| Formula | Space group | System | Functional | Remark | Result |
|---|---|---|---|---|---|
| Si | Fd-3m | (111) cleavage through a layer of interstitial N, N areal density 1.95 nm⁻², i.e. 1 per 4 in-plane primitive cells, uncharged cell, interlayer spacing 2.36 Å at the cut | r²SCAN+rVV10 on r²SCAN geometries | not checked against measurements | change in the work of rigid separation from the pure host value, per nitrogen atom -0.15 eV; rigid-block cohesive strength estimated at the separation of maximum traction in r2SCAN 25.0 GPa; relative shift of the maximum traction from the pure-crystal value, estimated at the opening of maximum traction in r2SCAN 9.8 % |
| Rh | Fm-3m | cleavage through a sheet of interstitial N in the (111) plane, 4.0 N per nm² or 1 per 4 primitive cells of the plane, neutral cell, cut between atomic planes 2.19 Å apart | r²SCAN+rVV10 on r²SCAN geometries | not checked against measurements | change in the work of rigid separation from the pure host value, per nitrogen atom -1.81 eV; rigid-block cohesive strength estimated at the separation of maximum traction in r2SCAN 31.1 GPa; relative shift of the maximum traction from the pure-crystal value, estimated at the opening of maximum traction in r2SCAN -16.0 % |
| Co | P63/mmc | (0001) cleavage through a layer of interstitial N, N areal density 4.78 nm⁻², i.e. 1 per 4 in-plane primitive cells, uncharged cell, interlayer spacing 1.98 Å at the cut | PBEsol | not checked against measurements | change in the work of rigid separation from the pure host value, per nitrogen atom -0.55 eV; critical cleavage stress σc for rigid separation 38.6 GPa; relative change in cohesive strength (peak traction) vs. the pure crystal 6.4 % |
| Cu | Fm-3m | (111) cleavage through a layer of interstitial N, N areal density 4.52 nm⁻², i.e. 1 per 4 in-plane primitive cells, uncharged cell, interlayer spacing 2.06 Å at the cut | PBEsol on rescaled r²SCAN geometries | not checked against measurements | change in the work of rigid separation from the pure host value, per nitrogen atom -0.31 eV; rigid-block cohesive strength estimated at the separation of maximum traction in r2SCAN 23.7 GPa; relative shift of the maximum traction from the pure-crystal value, estimated at the opening of maximum traction in r2SCAN -0.2 % |